Computed values

* AlIn₂PSb₂ (Imm2): DFT-HSE06 calculated band gap Eg 0.88 eV
* YScAl2N4 (Pmmm): DFT-PBE calculated band gap Eg 0.77 eV